formula & space group & case & method & remark & result \\
\hline
Ta3W & - & slab cut parallel to the (110) plane, about 9 Å thick, with V for the outermost W & HSE06 hybrid DFT & - & electronic DOS in a window of about ±0.2 eV centered on the Fermi energy 0.822 states/eV per atom \\
GaAl5N4P2 & P3m1 & Ga_i (q = 0), 36-atom cell & r2SCAN meta-GGA & - & theoretical gap between the highest occupied and lowest unoccupied levels 0.000 eV \\
Co3Ni & R-3m & (11-20) surface, 7.3 Å film & SevenNet-l3i5 (machine-learned potential) & - & specific surface energy 2.59 J m⁻² \\
HfTaW2Si2 & Fmm2 & - & HSE06 hybrid DFT & - & electronic DOS in a window of about ±0.4 eV centered on the Fermi energy 0.517 states/eV per atom \\
Fe5O8(100) & C2/m & 9.5 Å film & HSE06 hybrid DFT & doubtful: the run may have ended in a false, metastable or unconverged electronic or spin state & theoretical band gap 1.22 eV \\
K2H6PbO6 & R-3 & P_O, 1 in 24 & HSE06 hybrid DFT & - & a 6.859 Å; c-axis lattice parameter 12.85 Å; ⟨dNN⟩ at the dopant site 1.429 Å; relative variation of the volume per atom 5.124 % \\
Mo2CrRuN4(10-10) & P-3m1 & 7.3 Å film & PBEsol+DMFT & - & largest lasting magnetic moment of any d shell in the paramagnetic regime 1.713 μ_B; maximum short-time (τ = 0) d-shell moment 2.466 μ_B; ratio of the quasiparticle effective mass to the band mass 2.142 \\
Na2LiPSe4(100) & I-4 & 10.7 Å film & PBEsol+D3(BJ) & doubtful: it includes the strain energy of another functional's geometry & specific surface energy 0.42 J m⁻² \\